Simulation summary

ordered In₀.₅Al₀.₅N in P3m1, No. 156, neutral hydrogen interstitial (Hᵢ), 36 atoms per supercell
functional: HSE06 hybrid DFT
remark: doubtful
total magnetization of the cell: 0.500 μB
largest local magnetic moment (spin contribution): 0.099 μB

ordered Ge₀.₂₅Si₀.₇₅O₂ in C2, No. 5, neutral vacant silicon site (Vac_Si) (site 2 of 2), 24 atoms per supercell
functional: DFT (PBEsol)
total magnetization of the cell: 4 μB
largest local magnetic moment (spin contribution): 0.971 μB

Al₇P₂As₅ in R3m, No. 160, neutral vacant phosphorus site (Vac_P) (site 1 of 2), 56 atoms per supercell
functional: LAK
remark: doubtful: the moment doesn't fit the electron count, so bands are partly filled on this k-mesh
total magnetization of the cell: 0.778 μB
largest local magnetic moment (spin contribution): 0.064 μB

PbTi₃O₈ in Cmmm, No. 65, neutral vacant titanium site (Vac_Ti) (site 1 of 2), 24 atoms per supercell
functional: DFT (PBEsol)
total magnetization of the cell: 3.997 μB
largest local magnetic moment (spin contribution): 0.514 μB